With PBEsol on HSE06 geometries, we obtain for the Si_{N}–V_{N} center in beta-Si3N4 (#176) (charge -1, spin 1/2, on the N site with 3 Si at a mean 1.74 Å and the N site with 3 Si at a mean 1.74 Å, about C1 symmetry, nucleus: N with 3 Si at 1.71 to 1.77 Å, 4.65 Å from the atom with the most spin) (remark: this charge is never the stable one) an isotropic hyperfine parameter A_iso of ¹⁴N of 9.29 MHz, a ¹⁴N dipolar HFCC A_dip (A∥ = A_iso + 2A_dip) of 1.99 MHz, a ¹⁴N quadrupole coupling constant e²qQ/h of -1.72 MHz and a local spin population from Voronoi analysis of 0.040 electrons.
Calculations on N on Al's site in wurtzite AlN (P63mc) (charge -2, spin 1, about Cs symmetry, nucleus: N with 3 Al at 1.79 to 1.80 Å, 2.76 Å from the atom with the most spin, mean of 2 alike) with PBEsol on HSE06 geometries yield an isotropic hyperfine parameter A_iso of ¹⁴N of 6.39 MHz, a ¹⁴N dipolar HFCC A_dip (A∥ = A_iso + 2A_dip) of 1.96 MHz, a ¹⁴N quadrupole coupling constant e²qQ/h of -0.25 MHz and a local spin population from Voronoi analysis of 0.079 electrons.
With r2SCAN on HSE06 geometries, we obtain for the point defect V_{Si} in Si2N2O (#36) (charge -3, spin 1/2, about C1 symmetry, nucleus: N with 2 Si at 1.65 to 1.67 Å, with the most spin) (remark: in a test radical the isotropic part was over 25% off the all-electron value) an isotropic hyperfine parameter A_iso of ¹⁴N of 55.9 MHz and a ¹⁴N dipolar HFCC A_dip (A∥ = A_iso + 2A_dip) of 32.4 MHz.
Calculations on the point defect V_{Ga} in GaN (charge -2, spin 1/2, about Cs symmetry, nucleus: N with 4 Ga at 1.94 to 1.96 Å, 2.97 Å from the atom with the most spin, mean of 2 alike) with PBEsol on HSE06 geometries yield an isotropic hyperfine parameter A_iso of ¹⁴N of 3.42 MHz, a ¹⁴N dipolar HFCC A_dip (A∥ = A_iso + 2A_dip) of 1.90 MHz, a ¹⁴N quadrupole coupling constant e²qQ/h of -0.12 MHz and a local spin population from Voronoi analysis of 0.035 electrons.
Calculations on a vacancy of B next to interstitial H in h-BN (P63/mmc) (at the measured lattice, charge -1, spin 1/2, about C2v symmetry, nucleus: N with 2 B at 1.39 to 1.41 Å, with the most spin, mean of 2 alike) with DD-PBE0 on HSE06 geometries yield an isotropic hyperfine parameter A_iso of ¹⁴N of 82.8 MHz, a ¹⁴N dipolar HFCC A_dip (A∥ = A_iso + 2A_dip) of 22.2 MHz, a ¹⁴N quadrupole coupling constant e²qQ/h of 1.14 MHz and a local spin population from Voronoi analysis of 0.432 electrons.
Calculations on the N_{O}–N_{O} center in monoclinic HfO2 (#14) (charge +1, spin 1/2, on the O site with 3 Hf at a mean 2.08 Å and the O site with 3 Hf at a mean 2.08 Å, about C1 symmetry, nucleus: N with 1 N at 1.36 Å and 2 Hf at 2.10 to 2.19 Å, part of the defect and with the most spin) with HSE06 yield an isotropic hyperfine parameter A_iso of ¹⁴N of 25.5 MHz, a ¹⁴N dipolar HFCC A_dip (A∥ = A_iso + 2A_dip) of 30.5 MHz, a ¹⁴N quadrupole coupling constant e²qQ/h of -4.50 MHz, an EFG asymmetry parameter η of 0.20, a local spin population from Voronoi analysis of 0.607 electrons and a s-orbital spin population in the atom's PAW sphere of 0.016 electrons.